- [Cd(C₄H₅O₆)(H₂O)₆]⁺ in aqueous solution, capped trigonal prismatic, singlet, ligand bound by 1 carboxyl O, protonated at alcohol O ×2 and carboxyl O; ligand, in any protonation state: L-tartrate: ωB97M-V/SMD//B3LYP-D4 with 12 explicit outer waters total outer-water charge (IAO) 0.45 e
- aqueous [Co(C2O4)(OH)(H2O)3], octahedral, singlet, ligand bound by 2 carboxyl O; ligand, in any protonation state: oxalate: ωB97M-V/SMD//B3LYP-D4 with 12 explicit outer waters total outer-water charge (IAO) 0.09 e
- [Ce(C₃H₂O₄)₂(H₂O)₄] in water, square antiprismatic, singlet, ligand bound by 4 carboxyl O; ligand, in any protonation state: malonate: ωB97M-V/SMD//B3LYP-D4 with 12 explicit outer waters total outer-water charge (IAO) 0.22 e
- WO₂F₄³⁻ ion in water solution, octahedral, doublet: ωB97M-V/SMD//B3LYP-D4 with 12 explicit outer waters total outer-water charge (IAO) -0.79 e
- aqueous [Ca(C₆H₅O₇)(OH)(H₂O)₃]²⁻ ion, capped trigonal prismatic, singlet, ligand bound by 1 alcohol OH and 2 carboxyl O, protonated at coordinated alcohol O; ligand, in any protonation state: citrate: ωB97M-V/SMD//B3LYP-D4 with 12 explicit outer waters total outer-water charge (IAO) -0.53 e
- [CuI₂(H₂O)₃] in water, square pyramidal, doublet: ωB97M-V/SMD//B3LYP-D4 with 12 explicit outer waters total outer-water charge (IAO) 0.27 e
- [Cu(C₂H₃O₂)₃(H₂O)₂]⁻ dissolved in water, square pyramidal, doublet, ligand bound by 3 carboxyl O; ligand, in any protonation state: acetate: ωB97M-V/SMD//B3LYP-D4 with 12 explicit outer waters total outer-water charge (IAO) -0.37 e
- [Si(C₉H₆NO)(OH)₄]⁻ dissolved in water, trigonal bipyramidal, singlet, ligand bound by 1 phenolic O; ligand, in any protonation state: 8-hydroxyquinolinate: ωB97M-V/SMD//B3LYP-D4 with 12 explicit outer waters total outer-water charge (IAO) -0.35 e
- [Pb(C₂H₄NO₂)₂] in water, seesaw, singlet, ligand bound by 2 amine N and 2 carboxyl O; ligand, in any protonation state: glycinate: ωB97M-V/SMD//B3LYP-D4 with 12 explicit outer waters total outer-water charge (IAO) -0.30 e
- [Sr(C₂H₇O₇P₂)(H₂O)₆]⁺ in aqueous solution, square antiprismatic, singlet, ligand bound by 2 phosphoryl O, protonated at alcohol O and phosphoryl O ×3; ligand, in any protonation state: 1-hydroxyethane-1,1-diphosphonate: ωB97M-V/SMD//B3LYP-D4 with 12 explicit outer waters total outer-water charge (IAO) 0.50 e
- [Ti(H₂PO₄)₂(OH)₃(H₂O)]⁻ dissolved in water, octahedral, singlet, ligand bound by 2 phosphoryl O, protonated at phosphoryl O ×4; ligand, in any protonation state: phosphate: ωB97M-V/SMD//B3LYP-D4 with 12 explicit outer waters total outer-water charge (IAO) 0.02 e
- [Cu(C₆H₄N₃)₂]⁻ dissolved in water, linear, singlet, ligand bound by 2 ring N; ligand, in any protonation state: benzotriazole: ωB97M-V/SMD//B3LYP-D4 with 12 explicit outer waters total outer-water charge (IAO) -0.37 e
- aqueous [CdBr(H2O)5]⁺, octahedral, singlet: ωB97M-V/SMD//B3LYP-D4 with 12 explicit outer waters total outer-water charge (IAO) 0.31 e